Task: estimate the DFT-r2SCAN result for Sn4CuIr3La2 [P-4m2, No. 115].
Answer: N(EF) 0.58 per eV per atom

Task: estimate the DFT-r2SCAN result for FePd6Bi [Fm-3m].
Answer: N(EF) 0.18 per eV per atom